Calculated properties

Tl4BaI6 in P4/mnc; r2SCAN+rVV10; rigidity modulus 5.8 GPa; elastic modulus (E) 15.4 GPa
AlCoSm2O6 in R-3; r2SCAN+U; rigidity modulus 116 GPa; elastic modulus (E) 295 GPa